dimolybdenum carbide (Pbcn), B interstitial migration, rate-limiting transition state for 3D diffusion, B with 1 C and 2 Mo neighbors
functional: r²SCAN
B Bader charge: 0.07 e
QTAIM atomic basin volume of B: 6.6 Å^3

zinc-blende gallium arsenide, pair made of Ga-site Mg and Ga-site B, charge -1, atom: B with 4 As at 2.13 to 2.18 Å, part of the defect
functional: r²SCAN
ground-state Bader charge of B: 0.25 e

trimolybdenum silicide (Pm$\bar{3}$n), interstitial B atom, B at its preferred site, with 1 Si and 4 Mo in its coordination shell
functional: r²SCAN
B Bader charge: -1.40 e
QTAIM atomic basin volume of B: 9.9 Å^3

a-SiO$_{2}$ with 2.1 OSiMe3/nm² and 2.1 OH/nm², B atom (in BCl2; bonded to 2 Cl, and to C of the surface) of reacted BCl3 (split into CH3BCl2 (with CH3 from the slab, with no bond to the surface) and Cl (on Si)), 0.69 nm⁻² coverage
functional: r²SCAN on r²SCAN+rVV10 geometries
remark: one small patch, and a learned potential made the glass; the surface is metastable, as it has a lower form; other products may be lower
ground-state Bader charge of B: 2.04 e
B Bader charge (core-hole state, incl. hole charge): 0.46 e
number of electrons gained by the adsorbate on core-hole formation from Bader analysis, which overestimates the charge transfer: 1.06

h-boron nitride, pair made of a missing N atom and B-site Al, experimental lattice constants, q = +1
functional: r²SCAN
remark: the vacancy's electrons may be shared out unevenly
2-atom average of the B net atomic charge (Bader) at 1.9 Å from the defect center: 1.46 e
2-atom average of the N net atomic charge (Bader) at 2.1 Å from the defect center: -2.24 e
N QTAIM charge (single atom, 2.6 Å from the defect centre, lower-valued of 2 site types there): -2.29 e
N Bader charge averaged over 2 atoms of the type with the higher signed value among 2 types 2.6 Å from the defect center: -2.20 e
2-atom average of the B net atomic charge (Bader) at 2.7 Å from the defect center: 2.23 e
Bader atomic charge at a single B site (distance to defect centre: 2.9 Å): 2.21 e

amorphous Ni$_{55}$W$_{45}$ with one added B atom, relaxation started from the biggest holes in the network, averaged over sites
functional: r²SCAN
remark: a learned potential made the glass
Q$_{B}$(B), relaxed site: -0.69 e
volume of the Bader basin of B at its resting site: 8.1 Å^3
magnetic moment of B at rest: 0 Bohr magnetons
nearest-neighbor distance of B in the relaxed structure: 2.00 Å

bare Cu$_{2}$O (111) substrate, B atom (in B2H6; bonded to 4 H, and to Cu of the surface) of reacted B2H6 (rearranged), 0.81 nm⁻² coverage
functional: r²SCAN on r²SCAN+rVV10 geometries
remark: another termination may be more stable; the surface is metastable, as it has a lower form; includes a rearrangement of the slab; other products may be lower
ground-state Bader charge of B: 1.69 e
B Bader charge (core-hole state, incl. hole charge): -0.13 e
number of electrons gained by the adsorbate on core-hole formation from Bader analysis, which overestimates the charge transfer: 0.35

amorphous Si$_{3}$N$_{4}$ terminated with 4.3 F and 4.3 NH per nm², B atom (bonded to 3 Cl, and to N of the surface) of intact adsorbed BCl3, 0.86 nm⁻² coverage
functional: r²SCAN on r²SCAN+rVV10 geometries
remark: one small patch, and a learned potential made the glass; the surface is metastable, as it has a lower form
ground-state Bader charge of B: 2.09 e
B Bader charge (core-hole state, incl. hole charge): 0.75 e
number of electrons gained by the adsorbate on core-hole formation from Bader analysis, which overestimates the charge transfer: 0.54

Nb$_{4}$N$_{3}$ (I4/mmm), B interstitial migration, on the way B takes a site of N and pushes that atom out, at the highest saddle for diffusion in three dimensions, B next to 6 Nb, host N displaced off the lattice sites
functional: r²SCAN
B Bader charge: -1.10 e
QTAIM atomic basin volume of B: 10.2 Å^3